Computed values

crystal & space group & case & functional & remark & CBM depth below vacuum [eV] & experiment \\
\hline
monoclinic ZnCoP₂O₇(0 1 0) & #14 & Zn-terminated, with Co beneath, from the bulk band edges & HSE06 & - & 2.34 & - \\
CsNiI3 & P63/mmc & (10-11) surface, ending in I (out of CsI) over Ni, CsI and 2 I, from the bulk band edges & HSE06 & - & 3.56 & - \\
hexagonal Li3P & P63/mmc & (0001) surface, ending in Li over LiP, from the bulk band edges & HSE06 & - & 2.00 & - \\
Th2N2Te & I4/mmm & (001) surface, ending in half a plane of Te over Th, from the bulk band edges & r²SCAN & - & 3.92 & - \\
triclinic NaCuZr₂F₁₁(0 1 0) & #2 & CuF₂-terminated, with F beneath, from the bulk band edges & HSE06 & - & 5.11 & - \\
Na2BaAl4Si4O16 & Iba2 & (100) surface, ending in O (out of AlO3) over Si, AlO2 (out of AlO3) and 2 O, from the bulk band edges & r²SCAN & - & 2.88 & - \\
tetragonal Lu₂MoO₆(1 0 3) & #121 & O-terminated, with O and Lu beneath, from the bulk band edges & HSE06 & - & 3.51 & - \\
monoclinic Li₄Ca₂MgSi₂N₆(1 1 1̄) & #12 & Li-terminated, with LiCaN beneath, from the bulk band edges & HSE06 & - & -0.32 & - \\
Tb3GaO6 & Cmc21 & (110) surface, ending in O over Tb, from the bulk band edges & r²SCAN & 4f levels left out & 1.24 & - \\
K3As & P63/mmc & (10-10) surface, ending in half a plane of K over K2As, from the bulk band edges & r2SCAN+rVV10 & - & 1.68 & - \\
SrCaO2 & R-3m & (10-17) surface, ending in half a plane of Sr over O, from the bulk band edges & r²SCAN & - & -0.44 & - \\
orthorhombic LaMnN₂(1 0 1) & #59 & La-terminated, with MnN beneath, from the bulk band edges & HSE06 & The ionisation energy lies outside the usual range, so it may be wrong & 0.94 & - \\
Aurivillius-phase SrBi2Ta2O9 & Cmc21 & (110) surface, ending in O over BiO and TaO, from the bulk band edges & r²SCAN & - & 3.93 & SrBi2Ta2O9 (Cmc21): electron affinity = 3.4 eV (film, XPS) \\
Zn3BeTe4 & P-43m & (100) surface, ending in half a plane of Zn over 2 Te, from the bulk band edges & HSE06 & - & 2.56 & - \\
orthorhombic cesium europium bromide(0 1 0) & #62 & terminated by a half-occupied layer of CsBr, with Br beneath, from the bulk band edges & r2SCAN+rVV10 & - & 1.39 & - \\
vacancy-ordered double perovskite cesium hexabromotellurate(1 1 1) & #225 & CsBr₃-terminated, with Te beneath, from the bulk band edges & HSE06 & - & 3.78 & - \\
monoclinic Ca₄SiN₄(1 0 1̄) & #14 & Si-terminated, with N beneath, from the bulk band edges & r²SCAN & - & 2.12 & - \\
monoclinic La₃SbO₃(0 1 0) & #12 & La₃SbO₃-terminated, with La₃SbO₃ beneath, from the bulk band edges & HSE06 & - & 1.41 & - \\
tetragonal ordered BeTe₀.₅Se₀.₅(1 1 2) & #115 & Be₂TeSe-terminated, with Be₂TeSe beneath, from the bulk band edges & r²SCAN & - & 3.32 & - \\
orthorhombic BeSiAsP(0 1 1) & #24 & terminated by a half-occupied layer of As, with Be beneath, from the bulk band edges & HSE06 & - & 3.66 & - \\
orthorhombic ordered Ba₀.₅Sr₀.₅CuO₂(0 0 1) & #38 & O-terminated, with Sr beneath, from the bulk band edges & r²SCAN & - & 2.24 & - \\
cubic magnesium scandium sulfide(1 0 0) & #227 & terminated by a half-occupied layer of Mg, with 2 S beneath, from the bulk band edges & HSE06 & - & 3.70 & - \\
cubic Nd₃Au₃Bi₄(1 0 0) & #220 & terminated by a half-occupied layer of Nd₂Au₂, with 2 Bi beneath, from the bulk band edges & HSE06 & 4f levels left out & 3.47 & - \\
Ruddlesden-Popper Ba2SnO4 & I4/mmm & (110) surface, ending in half a plane of O over Ba2SnO2, from the bulk band edges & r²SCAN & - & 2.41 & - \\